Calculated properties

We ran GGA-PBE on Ge₂SiN₄ [#74] (-3% equibiaxial strain in (001), other strain components zero) (remark: doubtful) and found that its energy relative to the unstrained cell is 32.73 meV/atom.

When InScAl₆N₈ [#166] (+2% equibiaxial strain in (0001), other strain components zero) is calculated with PET-OMAD-S+D3(BJ) (machine-learned potential), the energy relative to the unstrained cell is 14.54 meV/atom and the mean in-plane stress, positive in tension is 12.28 GPa.